First-principles data

compound  case  functional  remark  result
a-InZnO (In:Zn = 2:1)  In atom (bonded to 5 O at 2.06 to 2.15 Å), sample 7, generated by quenching, no defect introduced  r2SCAN  such values missed their lab check, which had only other elements; a learned potential made the glass  ¹¹⁵In quadrupolar coupling constant C_Q 209 MHz; asymmetry η_Q of the quadrupole coupling tensor 0.40
amorphous In-Zn oxide (In:Zn = 1:2)  In atom (bonded to 6 O; 3.96 Å from the defect) at an O vacancy holding one H (charge +1; as H on metal; the missing O was bonded to 2 In and 2 Zn; nearest metals Zn at 1.9 Å, In at 2.3 Å, Zn at 2.6 Å, In at 2.7 Å and Zn at 3.1 Å)  LAK on r²SCAN geometries  such values missed their lab check, which had only other elements; a learned potential made the glass  ¹¹⁵In quadrupolar coupling constant C_Q -158 MHz
a-InGaO (In:Ga = 3:1)  In atom (bonded to 6 O; 3.51 Å from the defect) at an O vacancy holding two H (charge 0; as two H on metals; the missing O was bonded to 2 In and 2 Ga; nearest metals Ga at 1.8 Å, In at 2.3 Å, Ga at 2.5 Å, In at 2.6 Å and Ga at 3.5 Å)  r2SCAN  such values missed their lab check, which had only other elements; a learned potential made the glass  ¹¹⁵In quadrupolar coupling constant C_Q -82 MHz; asymmetry η_Q of the quadrupole coupling tensor 0.89
amorphous InGaZnO4  In atom (bonded to 6 O; 3.92 Å from the defect) at an O vacancy (charge +2; the missing O was bonded to 1 In, 1 Ga and 2 Zn; nearest metals Zn at 1.9 Å, Ga at 2.0 Å, Zn at 2.4 Å, In at 2.5 Å and Ga at 3.2 Å)  LAK on r²SCAN geometries  such values missed their lab check, which had only other elements; a learned potential made the glass  ¹¹⁵In quadrupolar coupling constant C_Q -126 MHz
a-In–Ga–Zn–O with cation ratio In:Ga:Zn = 3:2:1  In atom (bonded to 6 O at 2.07 to 2.41 Å), sample 8, generated by quenching, no defect introduced  r2SCAN  such values missed their lab check, which had only other elements; a learned potential made the glass; the sign means little, as η is near 1  ¹¹⁵In quadrupolar coupling constant C_Q -206 MHz; asymmetry η_Q of the quadrupole coupling tensor 0.97
a-In–Ga–Zn–O with cation ratio In:Ga:Zn = 3:1:1  In atom (bonded to 4 O; 3.07 Å from the defect) at an O vacancy with one H 3.6 Å away (charge -1; as H on metal; the missing O was bonded to 3 In; the metals nearest to the vacant site are Ga at 1.7 Å, In at 1.7 Å, In at 2.3 Å, In at 3.1 Å and In at 3.1 Å)  r2SCAN  such values missed their lab check, which had only other elements; a learned potential made the glass; it may ionize in a larger cell; metals trap two of the electrons, and in HSE06 such forms are almost never as stable as charge +1  ¹¹⁵In quadrupolar coupling constant C_Q 261 MHz; asymmetry η_Q of the quadrupole coupling tensor 0.43
a-InZnO (In:Zn = 5:1)  In atom (bonded to 6 O at 2.04 to 2.39 Å), sample 5, generated by quenching, no defect introduced  r2SCAN  such values missed their lab check, which had only other elements; a learned potential made the glass  ¹¹⁵In quadrupolar coupling constant C_Q -324 MHz; asymmetry η_Q of the quadrupole coupling tensor 0.58
am-In2O3  In atom (bonded to 6 O at 2.09 to 2.51 Å), sample 7, generated by quenching, no defect introduced  HSE06 on r²SCAN geometries  such values missed their lab check, which had only other elements; a learned potential made the glass  ¹¹⁵In quadrupolar coupling constant C_Q 299 MHz
a-In–Ga–Zn–O with cation ratio In:Ga:Zn = 4:1:1  In atom (bonded to 4 O and 1 H; to 5 O without the defect; 2.04 Å from the defect) at an O vacancy holding two H (charge 0; as two H on metals; the missing O was bonded to 4 In; nearest metals In at 2.1 Å, In at 2.2 Å, In at 2.3 Å, In at 2.4 Å and Ga at 3.2 Å)  LAK on r²SCAN geometries  such values missed their lab check, which had only other elements; a learned potential made the glass; the sign means little, as η is near 1  ¹¹⁵In quadrupolar coupling constant C_Q 133 MHz
a-InGaO (In:Ga = 1:5)  In atom (bonded to 6 O at 2.08 to 2.34 Å), sample 8, generated by quenching, no defect introduced  r2SCAN  such values missed their lab check, which had only other elements; a learned potential made the glass  ¹¹⁵In quadrupolar coupling constant C_Q 236 MHz; asymmetry η_Q of the quadrupole coupling tensor 0.79
amorphous In-Ga-Zn oxide (In:Ga:Zn = 5:1:6)  In atom (with a share of the trapped electrons; neighbours O at 2.20, 2.20, 2.21 and 2.60 Å; nearest metal In at 3.06 Å; 1.67 Å from the defect) at an O vacancy (charge 0; the missing O was bonded to 2 In and 2 Zn; nearest metals In at 1.7 Å, Zn at 1.7 Å, In at 2.4 Å, Zn at 2.7 Å and Zn at 3.1 Å)  r2SCAN  such values missed their lab check, which had only other elements; a learned potential made the glass  ¹¹⁵In quadrupolar coupling constant C_Q -260 MHz; asymmetry η_Q of the quadrupole coupling tensor 0.66
amorphous In-Ga-Zn oxide (In:Ga:Zn = 2:3:1)  In atom (bonded to 5 O; to 4 O without the defect; 3.83 Å from the defect) at an O vacancy holding one H (charge +1; as H on metal; the missing O was bonded to 2 Ga and 1 Zn; nearest metals Ga at 1.7 Å, Zn at 2.2 Å, Ga at 2.2 Å, Zn at 2.8 Å and Ga at 3.2 Å)  HSE06 on r²SCAN geometries  such values missed their lab check, which had only other elements; a learned potential made the glass; includes a lasting rearrangement of the glass  ¹¹⁵In quadrupolar coupling constant C_Q -306 MHz